## Mn diffusion along the (10-12)[1-210] symmetric tilt grain boundary in hcp Ru
r2SCAN meta-GGA results
remark: this method missed its lab check
Q ∥ [1-210] (incl. any defect formation): 3.71 eV
Q ∥ [10-1-1] (incl. any defect formation): 4.09 eV

## diffusion of S along the Σ3 (112) symmetric tilt grain boundary with a [1-10] tilt axis in bcc Mo
DFT (PBEsol) results
remark: the same calculation in r2SCAN missed its lab check
Q ∥ [1-10] (incl. any defect formation): 2.42 eV
Q ∥ [11-1] (incl. any defect formation): 2.49 eV
activation energy difference relative to bulk diffusion, along the easiest direction: -0.69 eV
segregation-corrected activation energy difference, Qgb + E_seg − Q_bulk (easiest direction): -1.22 eV

## W diffusion along the Σ5 (210)[001] symmetric tilt grain boundary in fcc Rh
DFT (PBEsol) results
remark: the same calculation in r2SCAN missed its lab check
Q ∥ [001] (incl. any defect formation): 2.43 eV
Q ∥ [1-20] (incl. any defect formation): 2.77 eV
activation energy difference relative to bulk diffusion, along the easiest direction: -2.01 eV
segregation-corrected activation energy difference, Qgb + E_seg − Q_bulk (easiest direction): -2.09 eV